## 3C-silicon carbide, copper-for-silicon substitution
r2SCAN with HSE06 band edges results
remark: less sure for a partly filled d or f shell; a charge may not be stable; this method missed its lab check
transition level above valence band (-1/-2): 2.20 eV
transition level below conduction band (-1/-2): 0.03 eV

## the reaction Al(C2H5)3* + RhF6* → Al(C2H5)3F* + RhF5* on Al/Rh-terminated RhAl(110)
r2SCAN+rVV10//rev-vdW-DF2 results
remark: the same calculation in rev-vdW-DF2 missed its lab check; a lower minimum lies just before the saddle; the saddle is mainly another motion than the bond's breaking; further bonds break past the saddle; the top lies below the separated reactants or products
activation barrier from the separately adsorbed reactants: -1.28 eV

## Zr(NMe2)4 adsorbed on bare rutile TiO2(110), molecular adsorbate, areal density 0.87 nm⁻²
RPBE-D3//r2SCAN+rVV10 results
remark: not checked against measurements; partly dissociated, with a bond stretched by over 18%; the gap nearly closes, so it's sensitive to the cell and method; depends on the slab's thickness; at best metastable, as a reacted form is lower in r2SCAN+rVV10
adsorption energy (negative if bound): -2.27 eV

## cubic cobalt disilicide in Fm$\bar{3}$m, γ-line for a rigid shift of 1/2[1$\bar{1}$0] on the (111) plane, cut at d = 1.52 Å, normal strain ε$_{⊥}$ = +3% (tension positive), with the work term of the constant normal stress included
DFT (r2SCAN) results
slip vector length: 3.759 Å

## Ta2C in P-3m1, Co on Ta's site
PBEsol on r2SCAN geometries results
magnetic moment of Co: 0.0 μB

## Ti atom inserted into amorphous Ru$_{70}$Ta$_{30}$, relaxation started from the biggest holes in the network, averaged over sites
DFT (r2SCAN) results
remark: this method missed its lab check; a learned potential made the glass; some hops end in hardly any well; single hops understate the barrier to diffusion
barrier of the easiest single hop: 1.64 eV

## alpha-quartz silica in P3$_{2}$21, boron-for-silicon substitution adjacent to a nitrogen-for-oxygen substitution, charge -1, spin 1/2, about C1 symmetry, nucleus: Si with 3 O at 1.63 Å and 1 N at 1.69 Å, 1.69 Å from the atom with the most spin
DD-PBE0 on HSE06 geometries results
remark: the isotropic part lacks core polarization
isotropic ²⁹Si hyperfine coupling a: 49.7 MHz
axial ²⁹Si hyperfine coupling b (A∥ = a + 2b): -2.13 MHz

## titanium-doped ZrO$_{2}$, antipolar orthorhombic phase (Pbca), dopant concentration 6.25% of cation sites, Zr$_{30}$Ti$_{2}$O$_{64}$ SQS supercell, one configuration, matched to the polar phase's (111) plane at -3% biaxial strain, own lowest-energy orientation
r2SCAN+rVV10 results
effective coordination number of Ti: 6.4
mean bond length of Ti: 2.021 Å
effective coordination number of Zr: 6.8
mean bond length of Zr: 2.126 Å
effective coordination number of O: 3.4
mean bond length of O: 2.116 Å

## amorphous phase of InGaZnO$_{4}$ (3 K/ps quench), In atom (bonded to 5 O; to 6 O without the defect; 2.47 Å from the defect) at an O vacancy holding two H (charge +2; as one H on metal and a hydroxyl; the missing O was bonded to 2 In, 1 Ga and 1 Zn; nearest metals Ga at 1.9 Å, Zn at 2.1 Å, In at 2.3 Å, In at 2.5 Å and Zn at 3.3 Å)
LAK on r2SCAN geometries results
remark: such values missed their lab check, which had only other elements; a learned potential made the glass
quadrupole coupling C_Q of ¹¹⁵In: -255 MHz

## N at the (11$\bar{2}$4)[1$\bar{1}$00] symmetric tilt grain boundary in hcp Ru, GB solute coverage = 1.55 atoms nm⁻²
DFT (PBEsol) results
remark: the same calculation in r2SCAN missed its lab check
segregation energy from its most stable site in bulk Ru (negative if bound) (most stable site): -1.83 eV

## baddeleyite-type hafnia, aluminum-for-hafnium substitution adjacent to a hydrogen interstitial defect, charge +1, spin 1/2, about C1 symmetry, nucleus: O with 3 Hf at 2.13 to 2.20 Å, with the most spin
DD-PBE0 on HSE06 geometries results
remark: a lower, rearranged state exists
isotropic ¹⁷O hyperfine coupling a: -48.6 MHz
axial ¹⁷O hyperfine coupling b (A∥ = a + 2b): -114 MHz
quadrupole coupling eQVzz/h of ¹⁷O: -12.0 MHz
net spin on the atom (in its Voronoi cell): 0.734 electrons

## wurtzite ZnO with Mg on 16.7% of the cation sites, stress-free, one quasi-random Zn40Mg8O48 cell
r2SCAN+rVV10 results
volume per cation site: 23.42 Å³
c/a ratio: 1.603
mean internal parameter u: 0.3812

## amorphous In-Ga-O with In:Ga = 1:1, In atom (neighbours O at 2.06, 2.07, 2.12, 2.14 and 2.34 Å; nearest metal Ga at 3.19 Å; 2.56 Å from the defect) at interstitial H (charge +1; as a hydroxyl; nearest metals Ga at 2.4 Å, In at 2.6 Å, In at 2.6 Å, In at 2.9 Å and In at 3.2 Å)
HSE06 on r2SCAN geometries results
remark: such values missed their lab check, which had only other elements; a learned potential made the glass
quadrupole coupling C_Q of ¹¹⁵In: -259 MHz
field-gradient asymmetry η: 0.53

## the transition state of the gas-phase reaction C6H5NH2 + Si(NH2)(OSiH3)3 → NH3 + Si(OSiH3)3(NHC6H5), singlet path; second reactant: a molecular model of an amino group on oxide; surface modeled: silicon oxynitride
ωB97X-D3(BJ) results
magnitude of the imaginary frequency: 1302 cm-1
total Hirshfeld charge on the first reactant's atoms: 0.22 e

## amorphous In-Zn-O with In:Zn = 1:2, Zn atom (bonded to 4 O at 1.90 to 2.06 Å), quenched, defect-free, sample ID 1
HSE06 on r2SCAN geometries results
remark: such values missed their lab check; a learned potential made the glass; the sign means little, as η is near 1
quadrupole coupling C_Q of ⁶⁷Zn: -20.8 MHz

## gas-phase reaction BPhCl2 → BCl2 + Ph
a collision-limit estimate on r2SCAN-D4//PBE0-D3(BJ) results
remark: not checked against measurements
log10 of an upper bound on the high-pressure rate constant in s⁻¹ (200 °C): -31.2
log10 of an upper bound on the high-pressure rate constant in s⁻¹ (300 °C): -22.3
log10 of an upper bound on the high-pressure rate constant in s⁻¹ (400 °C): -16.1

## O-deficient antipolar orthorhombic (Pbca) Hf$_{0.75}$Zr$_{0.25}$O$_{2}$ with 1.56% of the O sites vacant, uncompensated, zero external stress, random alloy modelled by one Hf$_{24}$Zr$_{8}$O$_{63}$ SQS
r2SCAN+rVV10 results
mean Bader charge of Hf: 2.72 e
mean Bader charge of Zr: 2.56 e
mean Bader charge of O: -1.36 e

## (100) silicon substrate, originally bare with buckled dimers in a p(2×2) pattern, that has taken up 1.7 × 10¹⁴ Cl atoms cm⁻², recoil ejection of SiCl from the surface, entire SiCl fragment knocked perpendicularly away from the surface, initially held by 3 Si–Si bonds with its Si atom 1.93 Å lower than the highest atom, lateral cell area 1.18 nm², 0 K
r2SCAN+rVV10 on r2SCAN geometries results
remark: the same calculation in r2SCAN missed its lab check on differences between elements' cohesive energies
frozen-atom removal energy (to take neutral SiCl far away with every atom frozen): 6.24 eV

## m-ZrO$_{2}$($\bar{1}$11) hydroxylated with 4.5 bridging OH nm⁻², bis(cyclopentadienyl)dimethylhafnium adsorbed, in-plane cell area 1.33 nm²
r2SCAN+rVV10 results
remark: not checked against measurements; includes a rearrangement of the surface
molecular adsorption energy (negative if bound): -1.08 eV

## elementary step *MoCl → *Mo + *Cl on Mo(111)
r2SCAN+rVV10//rev-vdW-DF2 results
remark: this method puts whole depositions too far uphill
reaction energy (each species adsorbed separately): 0.15 eV

## heavily doped Si (Fd-3m) with As substituting for 1.56% of the host atoms (7.7×10²⁰ cm⁻³), periodic charge-neutral doping, pristine r2SCAN lattice constants, SOC not included
HSE06 on r2SCAN geometries results
remark: this method missed its lab check
optical effective mass (undoped host with as many electrons in rigid bands): 0.353 m_e
unscreened plasma energy (undoped host with as many electrons in rigid bands): 1.74 eV

## orthorhombic lutetium monosilicide in Cmcm, lutetium monovacancy
PBEsol + transition-state theory with r2SCAN vibrations results
remark: the same calculation in r2SCAN missed its lab check on diffusion in compounds
log10 of the defect's own diffusion coefficient in cm²/s at 300 °C (along a): -21.4

## polar orthorhombic ZrO$_{2}$ (space group 29) with cation-site Gd at 6.25% and compensating O vacancies on 1.56% of the O sublattice, (001) film with ε$_{xx}$ = ε$_{yy}$ = +3% in the film plane, one Zr$_{30}$Gd$_{2}$O$_{63}$ SQS supercell, homogeneous reversal via space group Pbcm, O atoms traversing the cation planes
r2SCAN+rVV10 results
remark: this method missed its lab check; real films switch at far lower fields
intrinsic coercive field from the path's steepest slope (forward): 14.7 MV/cm
intrinsic coercive field from the path's steepest slope (backward): 13.6 MV/cm

## a-InGaZnO (In:Ga:Zn = 2:1:2), O atom (bonded to 2 In and 2 Zn; 3.44 Å from the defect) at interstitial H (charge +1; as a hydroxyl; nearest metals Ga at 2.3 Å, Zn at 2.5 Å, In at 2.5 Å, Ga at 2.6 Å and Zn at 2.9 Å)
HSE06 on r2SCAN geometries results
remark: such values missed their lab check; a learned potential made the glass
quadrupole coupling C_Q of ¹⁷O: 2.69 MHz

## bare cubic TaN(100), distorted, intact adsorbed pyridine, coverage 0.65 per nm²
r2SCAN on r2SCAN+rVV10 geometries results
remark: the thin slab distorts; the surface is metastable, as it has a lower form
work function with the adsorbate: 3.26 eV

## reaction AlH3(N(CH3)3)* → AlH2(N(CH3)3)* + H* on Al/Sc-terminated Al3Sc(111) precovered with 16.4 Al per nm², slab cell with a surface area of 1.16 nm²
harmonic transition-state theory on rev-vdW-DF2 results
remark: this method missed its lab check on clean surfaces' barriers; the surface itself rearranges; the barrier may be too high, as the path starts above the reactants' lowest state; may be too fast, as any rise to the separated fragments isn't counted
log10 of the forward rate constant in s⁻¹ (200 °C): 7.4
log10 of the forward rate constant in s⁻¹ (300 °C): 8.4
log10 of the forward rate constant in s⁻¹ (400 °C): 9.0

## the gas-phase reaction GeH3Cl → GeH2 + HCl
r2SCAN-D4//PBE0-D3(BJ) results
remark: not checked against measurements
reaction enthalpy at 298 K: 228.9 kJ/mol

## gaseous CF3NF2, name: pentafluoromethylamine
B2GP-PLYP-D3(BJ)//ωB97X-D3(BJ) results
remark: not checked against measurements
adiabatic electron affinity (the anion is much stretched): 1.74 eV
anion vertical detachment energy (the anion is much stretched): 4.15 eV

## a-Al$_{2}$O$_{3}$ slab with 7.2 surface OH per nm², reaction O-H* + APTES → O-Si(OEt)2(C3H8N)* + EtOH (APTES = (3-aminopropyl)triethoxysilane), A = 1.11 nm², P = 10 Pa
transition-state theory on r2SCAN+rVV10 results
remark: this method missed its lab check on sticking probabilities; crowded by its periodic images; one patch of a glass that a learned potential made; the slab has a lower form
Arrhenius activation energy of the reaction from the adsorbed state (250 °C): 1.15 eV
log10 of the prefactor of the reaction from the adsorbed state in s⁻¹ (250 °C): 11.9
log10 of the rate constant of the reaction from the adsorbed state in s⁻¹ (250 °C): 0.8
log10 of the reverse rate constant in s⁻¹ (250 °C): -3.3
log10 of the reaction probability per collision (250 °C): -0.1

## C at the asymmetric 35.4° grain boundary (1 -4 1)/(-11 -4 5) (Σ27) in fcc Cu, lowest-energy decoration found, 2.46 solute atoms per nm²
PBEsol + Landauer transport results
remark: the same calculation in r2SCAN missed its lab check on pure metals' clean boundaries; the solute changed the boundary's structure
specific resistance added to the clean boundary's: 0.18 fΩ m²
specific resistance: 0.347 fΩ m²
mean electron reflection probability: 28.2 %
Landauer conductance per area: 0.8134 ×10¹⁵ S/m²

## GeCl$_{3}$(NSi$_{2}$H$_{6}$)(g) dissociating to GeCl$_{3}$(g) and NSi$_{2}$H$_{6}$(g)
B2GP-PLYP-D3(BJ)//ωB97X-D3(BJ) results
remark: not checked against measurements
bond dissociation energy at 0 K: 3.99 eV

## WOI$_{3}$ adsorbed on the W(110) surface
optB88-vdW//rev-vdW-DF2 results
remark: the same calculation in rev-vdW-DF2 missed its lab check; some starts fell apart, so it may be short-lived
adsorption energy (negative if bound): -5.99 eV
formation energy (against W(s), HI(g), H2O(g) and H2(g)): -6.77 eV